Calculated properties

crystal, space group, case, method, remark, result
LiMg2Pt, Fm-3m, -, revPBE, -, mean density of states in a window of roughly ±0.2 eV centred on E_F 0.379 states/eV per atom; Fermi-surface average of v_F 7.998 10⁵ m/s
RuCoNi2Al4, R-3m, -0.8% biaxial strain in the (0001) plane, revPBE, -, mean density of states in a window of roughly ±0.2 eV centred on E_F 0.457 states/eV per atom; spin polarization P close to the Fermi level 12.26 %; highest spin moment of any atom 0.748 Bohr magnetons
ScTaSb2Cl2, P2/m, at 4 GPa, PBE+D3(BJ), -, mean density of states in a window of roughly ±0.2 eV centred on E_F 0.496 states/eV per atom
orthorhombic NaLiCo2O4 (sodium lithium cobalt oxide), Pmm2, -0.8% uniaxial strain parallel to [001], DFT (PBE), doubtful, mean density of states in a window of roughly ±0.2 eV centred on E_F 0.404 states/eV per atom
trigonal Ge2SbGaTe5, P3m1, ε_biax = +0.75% in the (0001) plane, revPBE, -, mean density of states in a window of roughly ±0.2 eV centred on E_F 0.255 states/eV per atom
Al3Ag, Pm-3m, -, DFT (PBE), -, mean density of states in a window of roughly ±0.2 eV centred on E_F 0.347 states/eV per atom; Fermi-surface average of v_F 12.96 10⁵ m/s; isotropic shear modulus μ (Hill approximation) 20.66 GPa; isotropic Young's modulus in the Voigt–Reuss–Hill (VRH) scheme 57.15 GPa; c11 137.1 GPa; c12 53.30 GPa
inverse perovskite Sc3AlC, -, -, DFT-LDA, -, mean density of states in a window of roughly ±0.2 eV centred on E_F 0.242 states/eV per atom; isotropic shear modulus μ (Hill approximation) 90.72 GPa; isotropic Young's modulus in the Voigt–Reuss–Hill (VRH) scheme 214.5 GPa; c11 247.8 GPa; c12 44.84 GPa; c44 84.18 GPa
tetragonal Co-Cu-Al compound CoCuAl2, P4/mmm, at a pressure of 8 GPa, DFT (PBE), -, mean density of states in a window of roughly ±0.2 eV centred on E_F 0.384 states/eV per atom; spin polarization P close to the Fermi level 2.45 %; highest spin moment of any atom 0.453 Bohr magnetons
cubic Te (tellurium), Pm-3m, -2% uniaxial strain parallel to [110], rSCAN, -, mean density of states in a window of roughly ±0.2 eV centred on E_F 0.557 states/eV per atom; Fermi-surface average of v_F 15.69 10⁵ m/s; uniaxial stress (tension positive) -0.383 GPa
hexagonal NbSeTe, P-6m2, sheared by +0.75% between the [11-20] and [0001] axes, DFT-LDA, -, mean density of states in a window of roughly ±0.2 eV centred on E_F 1.067 states/eV per atom
L12 Pt3In, Pm-3m, -, DFT-LDA, -, mean density of states in a window of roughly ±0.2 eV centred on E_F 0.735 states/eV per atom; Fermi-surface average of v_F 4.025 10⁵ m/s
orthorhombic PtNiSi2 (platinum nickel silicide), Pmn2_1, ε_biax = -2.4% in the (001) plane, SCAN, -, mean density of states in a window of roughly ±0.2 eV centred on E_F 0.302 states/eV per atom
NiO (nickel oxide), -, "nanosheet, with the lattice vectors of SnO", DFT-LDA, -, mean density of states in a window of roughly ±0.2 eV centred on E_F 0.963 states/eV per atom
Be3CuO4, Amm2, -, r2SCAN+rVV10, -, mean density of states in a window of roughly ±0.2 eV centred on E_F 0.269 states/eV per atom; spin polarization P close to the Fermi level -99.94 %; highest spin moment of any atom 0.612 Bohr magnetons
Hf2WC3, I4/mmm, -, DFT (PBEsol), -, mean density of states in a window of roughly ±0.2 eV centred on E_F 0.345 states/eV per atom; isotropic shear modulus μ (Hill approximation) 200.1 GPa; isotropic Young's modulus in the Voigt–Reuss–Hill (VRH) scheme 488.5 GPa; c11 517.4 GPa; c12 231.5 GPa; c13 117.2 GPa
VGeSi, Fdd2, +1.5% uniaxial strain along [100], DFT (PBEsol), -, mean density of states in a window of roughly ±0.2 eV centred on E_F 0.665 states/eV per atom; energy relative to the unstrained structure 2.747 meV per atom; uniaxial stress (tension positive) 4.198 GPa
orthorhombic WP2 (tungsten diphosphide), Cmc2_1, -, DFT (PBE), -, mean density of states in a window of roughly ±0.2 eV centred on E_F 0.187 states/eV per atom; ΔE relative to C2/m -14.09 meV per atom
AgInGa2, C2/m, -, AM05, -, mean density of states in a window of roughly ±0.2 eV centred on E_F 0.335 states/eV per atom; Fermi-surface average of v_F 12.74 10⁵ m/s
orthorhombic Ti-Ta compound TiTa, Cmmm, ε_biax = +2% in the (001) plane, DFT (PBEsol), -, mean density of states in a window of roughly ±0.2 eV centred on E_F 1.733 states/eV per atom; Fermi-surface average of v_F 3.616 10⁵ m/s; energy relative to the unstrained structure 7.465 meV per atom; half-trace of the in-plane stress tensor (compression negative) 3.471 GPa
cubic Ni-Co-Sn compound Ni2CoSn, F-43m, -, revPBE, not the ground state, mean density of states in a window of roughly ±0.2 eV centred on E_F 1.467 states/eV per atom; Fermi-surface average of v_F 2.137 10⁵ m/s; spin polarization P close to the Fermi level -61.69 %; highest spin moment of any atom 1.163 Bohr magnetons
rhombohedral NbBGe2, R3m, at a pressure of 5 GPa, DFT (PBEsol), -, mean density of states in a window of roughly ±0.2 eV centred on E_F 0.320 states/eV per atom; Fermi-surface average of v_F 6.675 10⁵ m/s
trigonal SrCd2Sb2 (strontium cadmium antimonide), P-3m1, ε_biax = +0.75% in the (10-10) plane, DFT (PBE), -, mean density of states in a window of roughly ±0.2 eV centred on E_F 0.029 states/eV per atom; energy relative to the unstrained structure 0.562 meV per atom; half-trace of the in-plane stress tensor (compression negative) 0.519 GPa
monoclinic HfTi2IrSi4 (hafnium titanium iridium silicide), Pm, ε_biax = -3% in the (001) plane, LAK, -, mean density of states in a window of roughly ±0.2 eV centred on E_F 0.422 states/eV per atom
tetragonal HfZrN2 (hafnium zirconium nitride), P4/mmm, -, r2SCAN+rVV10, -, mean density of states in a window of roughly ±0.2 eV centred on E_F 0.303 states/eV per atom; Fermi-surface average of v_F 10.30 10⁵ m/s